DFT results

According to r²SCAN, Po3Y2 (R-3m, No. 166) has a cell volume per atom of 38.2 Å^3/atom. At the r²SCAN level, Ag2Hf2Pd2Ru5Zr4 (I4/mmm, No. 139) shows a cell volume per atom of 17.2 Å^3/atom.